DFT results

Calculations on the (001) surface plane of AlNi3 (space group Pmmn, orthorhombic) (4.3-Å-thick slab) with HSEsol yield a computed band gap of 0.00 eV. In experiments on bulk AlNi3 (phase not stated), the band gap is 0 eV (metallic, no gap).
With DFT-LDA, we obtain for the (10-10) surface plane of AgAu2SrZn2 (space group P-3m1, trigonal) (15.4-Å-thick slab) an electron work function of 4.40 eV.
With HISS, we obtain for the (110) surface plane of orthorhombic BaS3V (17.2-Å-thick slab) (remark: doubtful) an E_vac − E_CBM of 4.18 eV.
Calculations on Ba substituting for La (12-fold site) in La3PdCu3 (space group C2) (1 in 15) with SOGGA11 yield a density of states within about 0.4 eV of the Fermi energy of 0.846 states/eV per atom.
With TASK, we obtain for Pb substituting for Mo in TaMo2 (space group I4/mmm) (1 in 18) a density of states within about 0.4 eV of the Fermi energy of 0.529 states/eV per atom.
Calculations on a selenium substitutional on nitrogen in layered hexagonal MgMoN2 (site fraction 1/16) with TASK (remark: doubtful) yield a computed largest gap near E_F of 0.553 eV.
Calculations on the (100) surface of SrIr2As2 (space group I4/mmm) (6.1 Å film) with DFT (PBEsol) yield an electron work function of 4.19 eV.
Calculations on O6ThTiZr (space group Cm, monoclinic) with r2SCAN meta-GGA yield a hole effective mass m_h* harmonically averaged over directions of 1.588 m0, a maximum zone-centre phonon frequency ω_max of the modelled cell of 744.0 1/cm and an alloy formation enthalpy from the C2/m parent compounds ThTi2O6 and ThZr2O6 of 12.95 meV/atom.
Calculations on Ba4O3S (space group Cmce, orthorhombic) with HSE06 hybrid DFT yield a volume of 23.8 A^3/atom.
Calculations on the (110) surface plane of Rh3W2Zn (space group P4/mmm, tetragonal) (5.9-Å-thick slab) with DFT (PBEsol) yield a surface energy σ of 2.99 J m⁻².
Calculations on the (110) surface of Rh2Pt (space group I4/mmm) (9.5 Å film) with HSE12 (remark: doubtful: it includes the strain energy of another functional's geometry) yield a surface energy σ of 2.53 J m⁻².
Calculations on Hg2SeS (space group P21/m) with PET-OMat-S+D3(BJ) (machine-learned potential) yield a Voigt–Reuss–Hill shear modulus of 10.93 GPa, an E_VRH of 28.14 GPa, a maximum zone-centre phonon frequency ω_max of the modelled cell of 308.5 1/cm and a Poisson's ratio from the Hill-averaged bulk and shear moduli of 0.287.
With TM, we obtain for the (11-20) surface plane of F6FrNb (space group R-3, rhombohedral) (8.1-Å-thick slab) an E_vac − E_CBM of 3.83 eV.
Calculations on the (010) surface plane of alpha-B3NdO6 (8.0-Å-thick slab) with DFT (PBEsol) yield a maximum spin magnetic moment on a single atom of 3.025 Bohr magnetons.
Calculations on a tellurium substitutional on selenium (site 1 of 2) in Cu3PSSe3 (space group Cm, monoclinic) (site fraction 1/12) with DFT (PBEsol) yield a substitution energy of 0.48 eV.
Calculations on the (110) surface plane of Hf3MnN (space group Cmcm, orthorhombic) (9.3-Å-thick slab) with HISS yield a maximum spin magnetic moment on a single atom of 4.439 Bohr magnetons.